Al2GeS (I-42d, #122)
functional: Boltzmann equation in r2SCAN+rVV10
proportion of κ_L due to wave-like phonon tunnelling at 300 K (Boltzmann equation, r2SCAN): 1.14 %
κ_L,max/κ_L,min at 300 K (r2SCAN, BTE): 1.03
minimum over directions of the lattice thermal conductivity κ_l at 300 K from r2SCAN Boltzmann transport: 17.51 W/m·K
average phonon broadening relative to mode frequency at 300 K from the BTE with the r2SCAN functional: 0.69 %
isotropic average of the lattice thermal conductivity tensor at 300 K (Boltzmann transport, r2SCAN meta-GGA): 17.67 W/m·K

BiGa2Sb (I-42d, #122)
functional: Boltzmann equation in r2SCAN+rVV10
proportion of κ_L due to wave-like phonon tunnelling at 300 K (Boltzmann equation, r2SCAN): 0.71 %
average phonon broadening relative to mode frequency at 300 K from the BTE with the r2SCAN functional: 0.43 %

CaO6SnTe (P312, #149)
functional: Boltzmann equation in r2SCAN
proportion of κ_L due to wave-like phonon tunnelling at 300 K (Boltzmann equation, r2SCAN): 1.41 %
κ_L,max/κ_L,min at 300 K (r2SCAN, BTE): 2.41
minimum over directions of the lattice thermal conductivity κ_l at 300 K from r2SCAN Boltzmann transport: 5.20 W/m·K
mean fractional phonon linewidth ⟨Γ/ω⟩ at T = 300 K from r²SCAN: 0.9 %
average κ_L (r2SCAN, 300 K): 10.1 W/m·K

perovskite yttrium scandate
functional: Boltzmann equation in r2SCAN
proportion of κ_L due to wave-like phonon tunnelling at 300 K (Boltzmann equation, r2SCAN): 15.75 %
κ_L,max/κ_L,min at 300 K (r2SCAN, BTE): 1.04
minimum over directions of the lattice thermal conductivity κ_l at 300 K from r2SCAN Boltzmann transport: 3.64 W/m·K
mean fractional phonon linewidth ⟨Γ/ω⟩ at T = 300 K from r²SCAN: 3.4 %
isotropic average of the lattice thermal conductivity tensor at 300 K (Boltzmann transport, r2SCAN meta-GGA): 3.70 W/m·K
observed: YScO3 (cubic sesquioxide, Ia-3): thermal conductivity 4.1 W/(m K) (single crystal, undoped)